DFT results

We ran PBEsol on the Ge solute atom at the (111) surface of Cu (space group #225) (Ge adatom in a terrace hcp hollow of the unreconstructed stepped (332) surface, 11.7 Å terraces separated by close-packed B steps with triangular microfacets, one adatom per 7.6 Å of step) and found that its height above the unrelaxed terrace is 1.79 Å and its shortest Ge-Cu distance is 2.36 Å.
When adsorbed H* on the (111) facet of Ir (space group #225) (H adsorption midway between close-packed steps (type B, triangular microfacet), 1-fold coordinated by terrace Ir, H–H spacing 8.1 Å in the step direction, unreconstructed vicinal (332) with 12.5 Å terraces) is calculated with PBEsol, the height above the unrelaxed terrace is 1.60 Å and the shortest H-Ir distance is 1.60 Å.